DFT results

Crystal	Symmetry	Method	Result
monoclinic Cs₂Ni₂PaS₄	C2/m	DFT (r2SCAN)	electron density-of-states effective mass 5.5 m_0; conduction band effective density of states N_c at 300 K 3.3e+20 cm^-3; gap to the next-higher conduction band in the same spin channel 0.22 eV; effective mass of a hole (m*_h) 2.2 m_0; m_h* (DOS) 2.6 m_0; effective DOS N_v (T = 300 K) 1.1e+20 cm^-3
tetragonal LaIr₂Ge₂	P4/nmm	DFT (r2SCAN)	N(E_F) including spin-orbit coupling 0.49 per eV per atom
tetragonal Fe₈Pt	I4/mmm	DFT (r2SCAN)	Fe-projected spin moment magnitude from a calculation with spin-orbit coupling 2.90 μ_B; Pt-projected spin moment magnitude from a calculation with spin-orbit coupling 0.56 μ_B; net μ_spin (SOC) 22.67 μB per formula unit
monoclinic Al(OH)₂At·2H₂O	C2/c	r2SCAN+rVV10	average Bader volume per Al atom 3.2 Å³; average Bader volume per O atom 16.8 Å³; average Bader volume per H atom 2.6 Å³; average Bader volume per At atom 60.4 Å³
rhombohedral Ca₂YCu₂Al₇	R-3m	DFT (r2SCAN)	elastic shear modulus 56.8 GPa; E 137 GPa; Poisson's ratio 0.21; D_calc 3.58 g/cc; K 78.3 GPa; A_U 0.05
tetragonal Y₂Pd₈As	P4/mmm	DFT (r2SCAN)	Y 4d partial density of states at the Fermi level per eV per Y atom 0.14; Pd 4d partial density of states at the Fermi level per eV per Pd atom 0.11; As 4s partial density of states at the Fermi level per eV per As atom 0.015; As 4p partial density of states at the Fermi level per eV per As atom 0.44
CaCrP2O7	P-1	r2SCAN+U	magnetic moment on the chromium atom 3.15 μ_B
tetragonal La₂Ni₃RuSn₄	P-4m2	DFT (r2SCAN)	plasma frequency ω_p 3.45 eV; √⟨v_F²⟩ 4.14 ×10⁵ m/s; λ × ρ_0 18.0 ×10⁻¹⁶ Ω m²; lowest free-carrier plasma energy 2.21 eV; Drude plasma energy (maximum over directions) 3.93 eV; figure of merit ρλ along the optimal transport axis 13.9 ×10⁻¹⁶ Ω m²
hexagonal TaRhGa	P-6m2	DFT (r2SCAN)	N(E_F) 0.39 per eV per atom
Rb4PbO4	P-1	r2SCAN shifted to the HSE06 gap	long-wavelength limit of the optical refractive index n_∞ 1.76; high-frequency relative permittivity 3.11; RI at 589 nm 1.83; long-wavelength birefringence 0.044; birefringence (λ = 589 nm) 0.048; Abbe value 14
orthorhombic AgVSe₂	Pbcm	hybrid DFT (HSE06)	theoretical bandgap energy 1.3 eV
cubic CePtSb	F-43m	r2SCAN+rVV10	n(Sb 5s) per atom summed over filled states 1.5; normalized first moment of the occupied Sb 5s projected density of states about the VBM -9.95 eV; n(Sb 5p) per atom summed over filled states 3.5; normalized first moment of the occupied Sb 5p projected density of states about the VBM -3.17 eV
triclinic C₁₆H₁₆N₂O₂	P-1	r2SCAN+rVV10	enthalpy of formation -0.1 eV atom⁻¹
tetragonal TaRh₂Au	P4/mmm	DFT (r2SCAN)	N(E_F) including spin-orbit coupling 0.13 per eV per atom
monoclinic Na₂H₄TeO₆	C2/c	r2SCAN+rVV10	elastic constant C44 15.9 GPa; elastic constant C55 16.7 GPa; elastic constant C66 27.9 GPa; elastic constant C15 0.0 GPa; elastic constant C25 -0.9 GPa; elastic constant C35 -1.0 GPa
tetragonal La₂Ni₄InP₃	P-4m2	DFT (r2SCAN)	R at λ = 450 nm 43 %; R at λ = 550 nm 45 %; R at λ = 633 nm 44 %; R at λ = 650 nm 43 %